Crystal, System, Theory, Remark, "O 1s binding energy shift without final-state effects, relative to the O average in the defect-free film [eV]", Initial-state O 1s core-level binding energy shift relative to the same atom in the defect-free structure [eV]
am-InGaZnO₄, "O atom (bonded to 1 In, 1 Ga and 2 Zn; 2.86 Å from the defect) at an O vacancy holding one H (charge +1; as H on metal; the missing O was bonded to 1 In, 1 Ga and 2 Zn; nearest metals Ga at 2.0 Å, Zn at 2.2 Å, Zn at 2.4 Å, In at 3.0 Å and Ga at 3.1 Å)", r²SCAN, "not checked against measurements; a learned potential made the glass; without the cell's charged background, about 0.2 eV higher per unit of positive charge; with the core hole its sign may differ", -0.34, -0.15